With r2SCAN meta-GGA, we obtain for a dilute solid solution of oxygen in cubic tantalum nitride a change of volume by one atom of O on N's site of 3.6 Å³.